CaPd4ZnAl2 [R-3m, No. 166] by DFT-r2SCAN → B0 87 GPa
Sc4AlC2Bi [P-6m2, No. 187] by DFT-r2SCAN → B0 95 GPa
Sb2Te5 [C2/m, No. 12] by r²SCAN+rVV10 → B0 10 GPa
SrMgF4 [Cmcm, No. 63] by DFT-r2SCAN → B0 59 GPa
Sc8CTe3Se3 [R-3m, No. 166] by DFT-r2SCAN → B0 64 GPa
La2Ru3RhSi4 [P-4m2, No. 115] by DFT-r2SCAN → B0 127 GPa
Rh5Zn [C2/m, No. 12] by DFT-r2SCAN → B0 250 GPa
CaRhAl [Pnma, No. 62] by DFT-r2SCAN → B0 83 GPa
YMg3Zn8 [R3m, No. 160] by DFT-r2SCAN → B0 74 GPa
La2CuN [Cmcm, No. 63] by DFT-r2SCAN → B0 74 GPa
Mn2Ga3 [P4/m] by DFT-r2SCAN → B0 90 GPa
ordered ZnSe0.875S0.125 [F-43m, No. 216] by DFT-r2SCAN → B0 66 GPa
VRuIrZn [F-43m] by DFT-r2SCAN → B0 265 GPa
SrAg2RuF8 [P2/m] by DFT-r2SCAN → B0 48 GPa
In2AlCrSe6 [C2/c, No. 15] by DFT-r2SCAN → B0 59 GPa
BaTeF [C2/m, No. 12] by r²SCAN+rVV10 → B0 40 GPa
Ta7Fe3B8 [P6/mmm, No. 191] by DFT-r2SCAN → B0 281 GPa
Sc3O2Se2 [C2/m] by DFT-r2SCAN → B0 97 GPa
Pd3Zn3Al [R-3m, No. 166] by DFT-r2SCAN → B0 136 GPa
YCu4Zn [F-43m, No. 216] by DFT-r2SCAN → B0 117 GPa
Y2MgAg [P4/mmm, No. 123] by DFT-r2SCAN → B0 56 GPa
Y3Pt3In2Sn [Amm2, No. 38] by DFT-r2SCAN → B0 114 GPa
La9AlSn2 [P4/mmm, No. 123] by DFT-r2SCAN → B0 41 GPa
LaPtGeSi2 [I4mm] by DFT-r2SCAN → B0 115 GPa
Cs2AgBiBr6 [Fm-3m, No. 225] by r²SCAN+rVV10 → B0 28 GPa; vs experiment: bulk modulus 27.3 GPa
Pr3Si2O7Cl3 [P2_1, No. 4] by DFT-r2SCAN → B0 91 GPa
Sr4Mg6F19 [I23] by DFT-r2SCAN → B0 52 GPa
Ti3ZnN [Pm-3m, No. 221] by DFT-r2SCAN → B0 174 GPa
Cu2AuZn2 [C2/m, No. 12] by DFT-r2SCAN → B0 139 GPa
BaRu3Sn6 [Cmcm] by DFT-r2SCAN → B0 73 GPa
C3H12NNaO8P2 [P-1, No. 2] by r²SCAN+rVV10 → B0 32 GPa
Sr3ZrSi2O9 [P21/c] by DFT-r2SCAN → B0 104 GPa